DFT results

hydroxylated (1̄11) surface of monoclinic HfO₂ with 2.3 terminal and 2.3 bridging OH groups per nm², C atom (in C8H18HfO2; bonded to O and 3 C; one of 2 alike) of the adsorbed product of the step O-H* + O-Hf(OtBu)3* → (O)2Hf(OtBu)2* + tBuOH (earlier: Hf(OtBu)4 binds at O-H and loses OtBu as tBuOH), coverage 0.76 × 10¹⁴ cm⁻² by r2SCAN+rVV10 (remark: the product may have lower forms) => length of the C–O bond 1.46 Å, lower end of the C–C bond-length range 1.51 Å, upper end of the C–C bond-length range 1.53 Å, height z (z = 0 at the top heavy atom of the adsorbate-free surface) 1.7 Å
polar o-phase (Pca21) Hf₀.₅Zr₀.₅O₂ (011) film with 8 layers of metal ions and vacuum on both sides, 1×2 slab, polar along c, layer-by-layer Hf/Zr ordering, each 75 Å² cell carrying 3 added OH⁻ on its positive face and as many H⁺ on its negative face by one-shot HSE06 on r2SCAN+rVV10 orbitals and geometries (remark: not checked against measurements; the bare film is only metastable; it may have no barrier to the lower form; sensitive to the arrangement of H; only metastable) => IP − IP_bare (each from the bulk valence band edge and averaged over both faces) 0.38 eV
cluster of 6 Re atoms on the bare GaAs(110) surface, lowest-energy isomer identified, without surface reaction by HSE06+D3(BJ)//r2SCAN+rVV10 (remark: the same calculation in r2SCAN+rVV10 missed its lab check; may include a change of the surface itself; a larger cell may hold a lower, longer shape; rests on an intact structure that is metastable against reacting with the surface) => energy gain per atom on clustering of isolated adatoms (positive if clustering is favourable) 1.64 eV, per-atom atomisation energy of the adsorbed cluster into gas-phase atoms, leaving the clean slab 5.09 eV, fragmentation energy into adsorbed clusters of 4 and 2 atoms 3.00 eV
cleavage of the Al–N bond by H₃PO₄ in water for the AlCl₂(H₂O)-NHAl(OH)₂(H₂O) cluster model of AlN, extra explicit waters: 3, etchant: 1 M, path: new group binds to the metal first by ωB97M-V/C-PCM//B3LYP-D4 (remark: this method missed its lab check; the metal has fewer neighbors than in many solids, so may react far more easily than its film; the metal may hold too few waters; ωB97M-V's barriers on metals are below measured ones; forms with a further bridge, which can be much lower, were left out) => activation free energy at 25 °C (largest rise from the reactants or any earlier minimum) 65.6 kJ/mol, decadic logarithm of the Eyring–Polanyi rate per bond in s⁻¹ at 25 °C with etchant at 1 mol dm⁻³ 1.3
amorphous InGaZnO4 of low density (5.24 g/cm³), O atom (bonded to 1 Ga and 2 Zn; 2.70 Å from the defect) at an O vacancy (charge +2; the missing O was bonded to 1 In and 2 Ga; nearest metals Ga at 2.0 Å, In at 2.6 Å, Zn at 2.8 Å, Ga at 2.8 Å and Ga at 3.2 Å) by LAK on r2SCAN geometries (remark: such values missed their lab check; a learned potential made the glass; includes a lasting rearrangement of the glass) => ¹⁷O C_Q 4.75 MHz
near-interfacial O_i defect in an a-HfO₂/a-Al₂O₃ stack, layer: amorphous HfO₂, distance from interface 1: 5.8 Å, bonded atoms: 3 Hf + 1 O (charge +2), 4 Hf (charge -2) by HSE (remark: one site in one model; this method missed its lab check; includes rebonding) => configuration coordinate displacement ΔQ for the +2/0 transition 25.2 amu^½ Å
Cl at the coincidence interface of Ru(0001) with Ti(0001), substituting for Ru 0.3 Å from the interface plane, one solute atom per 1.01 nm², matched at 16:13 surface cells, rotated by 13.9°, Ti strained by 2.2% and 2.2% by r²SCAN (remark: not checked against measurements; an idealized interface, with no sites tried inside the Ti; a lower structure may exist; a lower, rearranged form isn't counted; the solute relaxes over 1 Å off that site) => impurity segregation energy with respect to the substitutional position in bulk Ru (negative = attractive) -1.85 eV
Al₂Cu in I4/mcm, substrate-free layer, 1.12 nm thick, parallel to the (101) plane, 18 atomic layers thick, terminated on each side by Al 0.34 Å above the next Cu plane before relaxation, ordered top-side H adsorption at 4.3×10¹⁴ atoms/cm², [010] transport at 300 K by PBEsol on rescaled r2SCAN geometries (remark: not checked against measurements) => ballistic conductance per unit width at E − EF = -0.2 eV 8.38 G₀/nm, ballistic conductance per unit width at E − EF = -0.1 eV 8.45 G₀/nm, ballistic conductance per unit width at E − EF = +0.1 eV 7.61 G₀/nm, ballistic conductance per unit width at E − EF = +0.2 eV 7.68 G₀/nm
H_i near the SiO₂/4H-SiC(11̄00) interface, 5.6 Å into the 4H-SiC from interface 2, bonded to 1 C at charge +1, bonded to 4 Si at charge -1 by HISS (remark: one site in one model; a metastable level in HSE06; the same calculation in HSE06 missed its lab check) => Et − Ev (+1/0), 4H-SiC 2.80 eV, Et − Ev (0/-1), 4H-SiC 1.45 eV
AlH₂(acetylacetonate) adsorbed on Al-terminated Ni₂Al₃(101̄1), acac: acetylacetonate by detailed balance with unit sticking on r2SCAN+rVV10//rev-vdW-DF2 (remark: the same calculation in rev-vdW-DF2 missed its lab check on binding energies; a bond is so stretched that an adsorbate may be little more than its pieces) => base-10 logarithm of the desorption rate constant in s⁻¹ at 200 °C -14.8, base-10 logarithm of the desorption rate constant in s⁻¹ at 300 °C -8.7, base-10 logarithm of the desorption rate constant in s⁻¹ at 400 °C -4.5
zinc-blende SiGe in F4̄3m, substitutional Mn on the Si site (MnSi), an ordered alloy, charge -2, spin 5/2, about Td symmetry, nucleus: Mn with 4 Ge at 2.46 Å, part of the defect and with the most spin by DD-PBE0 on HSE06 geometries (remark: transition-metal guests' couplings missed their lab check; the orbital term is left out, and may be large) => ⁵⁵Mn isotropic hyperfine coupling constant -38.7 MHz, ⁵⁵Mn anisotropic hyperfine coupling b (A∥ = a + 2b) 0.00 MHz
non-crystalline In-Ga oxide of metal composition In:Ga = 2:1, O atom (of a hydroxyl; neighbours In at 2.17 Å (which has 6 O), In at 2.20 Å (6 O), In at 2.44 Å (6 O); H at 1.020 Å; 1.02 Å from the defect) at interstitial H (charge +1; as a hydroxyl; nearest metals In at 2.5 Å, In at 2.6 Å, In at 2.8 Å, Ga at 2.8 Å and In at 3.1 Å) by r2SCAN with half a core hole (remark: such values missed their lab check; a learned potential made the glass) => O K-edge XAS onset shift vs. the same atom in the defect-free structure 1.91 eV, O K-edge NEXAFS centroid shift referenced to the same atom without the defect 1.37 eV